DFT results

## amorphous In56Sn26Si18 oxide
r2SCAN+rVV10 results
remark: a learned potential made the glass; this method failed its lab check; its conductivities tend to be low
Allen-Feldman thermal conductivity at 100 K: 0.404 W/mK
Allen-Feldman thermal conductivity at 150 K: 0.524 W/mK
Allen-Feldman thermal conductivity at 200 K: 0.605 W/mK
Allen-Feldman thermal conductivity at 250 K: 0.661 W/mK
Allen-Feldman thermal conductivity at 400 K: 0.748 W/mK
Allen-Feldman thermal conductivity at 500 K: 0.775 W/mK

## amorphous Zr71Sr20Hf9 oxide
r2SCAN+rVV10 results
remark: a learned potential made the glass
mass per unit volume: 5.479 g/cm^3
Young's modulus: 113.706 GPa
mean coordination of the cations: 6.384
mean bond length: 2.218 Å
per-atom formation energy: -3.616 eV per atom

## non-crystalline lanthanum hafnium scandium oxide (La0.46Hf0.4Sc0.14O1.7)
r2SCAN+rVV10 results
remark: a learned potential made the glass
high-frequency dielectric constant: 4.32
ε(0): 24.0

## non-crystalline SiB0.171N0.257 (mass density 2.525 g cm⁻³)
r2SCAN+rVV10 results
remark: a learned potential made the glass
Young's modulus: 137.959 GPa
mean bond length: 2.115 Å
per-atom formation energy: -0.064 eV per atom
P: 1.565 GPa

## amorphous In74Al13Hf13 oxide
r2SCAN+rVV10 results
remark: a learned potential made the glass; this method failed its lab check; its conductivities tend to be low
Allen-Feldman thermal conductivity at 600 K: 0.893 W/mK

## a-Ni-Ta-Si (29 at.% Ta and 10 at.% Si, balance Ni)
r2SCAN results
remark: a learned potential made the glass
volumetric mass density: 11.8 g/cm^3

## a-Fe-Si-Zr (14 at.% Si and 13 at.% Zr, balance Fe)
r2SCAN results
remark: a learned potential made the glass
volumetric mass density: 7.07 g/cm^3

## amorphous Zn51In33Mg16 oxide
r2SCAN+rVV10 results
remark: a learned potential made the glass
harmonic c_V at 500 K: 0.527 J/(g K)
harmonic c_V at 600 K: 0.541 J/(g K)